Simulation summary

Zr₄RuRh (P4/mmm) | GGA-PBEsol | lowest optical phonon at the zone centre (negative if imaginary): 71.43 cm⁻¹